compound; system; functional; remark; defect charge stable across the Si bandgap [e]
O vacancy with 2 N in place of 2 O beside it near the interface of HfO2 on Si(001); in amorphous HfO₂, 0.3 Å from interface 1, where the upper (001) face of Si meets HfO₂; TASK; "one site in one model; shallow levels aren't counted; the defect moves or rebonds away from this site; includes a wider rearrangement of the stack"; 0.00
HfO2/SiO2 on Si(110); Si dangling bond (backed by three Si, a centre of the Pb family) with added F near the interface, 0.9 Å into the Si from interface 1, the upper (110) face of Si against SiO2; DFT-HSE06; "one site in one model; shallow levels aren't counted; a lower structure may be missing"; 0.00
Si dangling bond (backed by two O and one Si) with Sb in place of the Si near the interface of SiO2 on Si(001) (model 2); at a depth of 0.9 Å in amorphous SiO₂ from interface 1; HISS; "one site in one model; shallow levels aren't counted"; 0.00
As on the dangling-bond Si site of N_2O≡Si•, near the Si₄O₅N₂-on-Si(001) interface; at a depth of 1.9 Å in amorphous Si₄O₅N₂ from interface 1; HISS; "one site in one model; shallow levels aren't counted"; 0.00
N dangling bond (backed by three Si) with S in place of the N near the interface of Si3N4 on Si(111); at a depth of 5.1 Å in amorphous Si₃N₄ from interface 1; DFT-r2SCAN; "one site in one model; shallow levels aren't counted"; 0.00
vacant O site near the interface of the ZrO₂/SiO₂ stack on the (001) face of Si; in amorphous ZrO₂, 1.0 Å away from interface 3, which is the second interface between SiO₂ and ZrO₂, with 1 bonds to Si and 2 to Zr; DFT-r2SCAN; "one site in one model; shallow levels aren't counted"; 0.00
O interstitial near the interfaces of a Hf₀.₅Zr₀.₅O₂/SiO₂/Si(001) gate stack; 3.3 Å into the amorphous Hf0.5Zr0.5O2 from interface 3, the second interface of SiO2 with Hf0.5Zr0.5O2, bonded to 1 Hf + 2 Zr at charge -2; DFT-HSE06; "one site in one model; shallow levels aren't counted; includes a wider rearrangement of the stack; the defect moves or rebonds away from this site"; -2